Computed values

vdW-DF run on ZrNi2Si2 [I4/mmm], Hf substituting for Zr, 1 in 5 finished: density of states within about 0.4 eV of the Fermi level = 0.602 states/eV per atom
DFT-PBEsol run on Hf2PdSi2 [Immm, #71], As substituting for Si (As(Si)), site fraction 1/16 finished: density of states within about 0.4 eV of the Fermi level = 0.515 states/eV per atom
DFT (LDA) run on Ag3Cu4 [R-3m, #166], Mg substituting for Ag (Mg(Ag)) (next to 12 Ag), with 8.33% magnesium finished: density of states within about 0.4 eV of the Fermi level = 0.287 states/eV per atom
MS0 run on HfZrAsP [R3m, #160], neutral interstitial P (P(i)), 28 atoms/cell finished: density of states within about 0.4 eV of the Fermi level = 0.340 states/eV per atom